{"compound": "BaSrBe2O(BO3)2", "space_group": "P312", "method": "r2SCAN+rVV10", "theoretical density [g/cm³]": 4.15, "cohesive energy E_c [eV/atom]": 6.48}
{"compound": "CeHfO4", "space_group": "P-4m2", "method": "r²SCAN", "theoretical density [g/cm³]": 8.71, "energy above the convex hull of competing phases [meV/atom]": 92, "cohesive energy E_c [eV/atom]": 7.28}
{"compound": "Tl2CuFeO5", "space_group": "P-6m2", "method": "r²SCAN", "theoretical density [g/cm³]": 8.22, "cohesive energy E_c [eV/atom]": 3.95, "total DOS at the Fermi energy [per eV per atom]": 0.07}
{"compound": "CoRuCl6", "space_group": "R3", "method": "r2SCAN+U+rVV10", "theoretical density [g/cm³]": 3.41, "energy above the convex hull of competing phases [meV/atom]": 5}
{"compound": "FeCoSi", "space_group": "Pnma", "method": "GGA-PBEsol", "theoretical density [g/cm³]": 7.66}
{"compound": "V6As", "space_group": "Cmmm", "method": "GGA-PBEsol", "theoretical density [g/cm³]": 6.81, "total DOS at the Fermi energy [per eV per atom]": 1.27}
{"compound": "TlAsF6", "space_group": "R-3m", "method": "GGA-PBE", "theoretical density [g/cm³]": 4.70, "energy above the convex hull of competing phases [meV/atom]": -169, "cohesive energy E_c [eV/atom]": 3.64}
{"compound": "LuIrBe", "space_group": "P63/mmc", "method": "GGA-PBEsol", "theoretical density [g/cm³]": 12.83, "total DOS at the Fermi energy [per eV per atom]": 0.53}
{"compound": "NaAg2F6", "space_group": "P1", "method": "r²SCAN", "theoretical density [g/cm³]": 4.23, "energy above the convex hull of competing phases [meV/atom]": 77, "cohesive energy E_c [eV/atom]": 2.97, "total DOS at the Fermi energy [per eV per atom]": 0.21}
{"compound": "Ba4CaPtIn2", "space_group": "Fmmm", "system": "non-spin-polarized", "method": "r²SCAN", "theoretical density [g/cm³]": 5.25, "cohesive energy E_c [eV/atom]": 3.12, "total DOS at the Fermi energy [per eV per atom]": 0.805}
{"compound": "Ta6Zn7", "space_group": "R-3m", "method": "r²SCAN", "theoretical density [g/cm³]": 12.92, "energy above the convex hull of competing phases [meV/atom]": -25, "cohesive energy E_c [eV/atom]": 4.62, "total DOS at the Fermi energy [per eV per atom]": 0.33}
{"compound": "Sc4C3", "space_group": "I-43d", "method": "r²SCAN", "theoretical density [g/cm³]": 3.84, "cohesive energy E_c [eV/atom]": 6.21}
{"compound": "LiBC3", "space_group": "Cmmm", "method": "r²SCAN", "theoretical density [g/cm³]": 2.07, "energy above the convex hull of competing phases [meV/atom]": 48, "cohesive energy E_c [eV/atom]": 6.34, "total DOS at the Fermi energy [per eV per atom]": 0.034}
{"compound": "Ba3Hf3O6(BO3)2", "space_group": "P-62m", "method": "r²SCAN", "theoretical density [g/cm³]": 6.76, "energy above the convex hull of competing phases [meV/atom]": 18, "cohesive energy E_c [eV/atom]": 7.00}
{"compound": "MnVF6", "space_group": "R-3", "method": "r2SCAN+U", "theoretical density [g/cm³]": 3.47}
{"compound": "NiVF7", "space_group": "P-1", "method": "r2SCAN+U", "theoretical density [g/cm³]": 3.70}
{"compound": "MgVI4", "space_group": "R-3m", "method": "r2SCAN+rVV10", "theoretical density [g/cm³]": 4.85, "energy above the convex hull of competing phases [meV/atom]": 2, "cohesive energy E_c [eV/atom]": 3.13}
{"compound": "Cs2Sn2S5", "space_group": "C2", "method": "r2SCAN+rVV10", "theoretical density [g/cm³]": 3.98, "energy above the convex hull of competing phases [meV/atom]": 25, "cohesive energy E_c [eV/atom]": 3.57}
{"compound": "clinopyroxene MgGeO3", "space_group": "C2/c", "method": "GGA-PBE", "theoretical density [g/cm³]": 4.25, "energy above the convex hull of competing phases [meV/atom]": -24, "cohesive energy E_c [eV/atom]": 5.04, "observed": "MgGeO3 (ilmenite, R-3): density = 4.97 g/cm³"}
{"compound": "VSi2O2N2", "space_group": "P-3m1", "method": "r2SCAN+rVV10", "theoretical density [g/cm³]": 3.91, "energy above the convex hull of competing phases [meV/atom]": 131, "cohesive energy E_c [eV/atom]": 6.21}
{"compound": "BaCuSb", "space_group": "P63/mmc", "method": "GGA-PBE", "theoretical density [g/cm³]": 6.04, "energy above the convex hull of competing phases [meV/atom]": -43, "cohesive energy E_c [eV/atom]": 3.42, "total DOS at the Fermi energy [per eV per atom]": 0.088}
{"compound": "LiBC2O6", "space_group": "C2", "method": "r2SCAN+D4", "theoretical density [g/cm³]": 2.54, "energy above the convex hull of competing phases [meV/atom]": 69}
{"compound": "NaCuTe", "space_group": "I4mm", "method": "r2SCAN+rVV10", "theoretical density [g/cm³]": 5.36, "energy above the convex hull of competing phases [meV/atom]": 28, "cohesive energy E_c [eV/atom]": 3.16}
{"compound": "ScAlSi2O7", "space_group": "C2", "method": "r²SCAN", "theoretical density [g/cm³]": 3.48, "energy above the convex hull of competing phases [meV/atom]": 34, "cohesive energy E_c [eV/atom]": 6.61}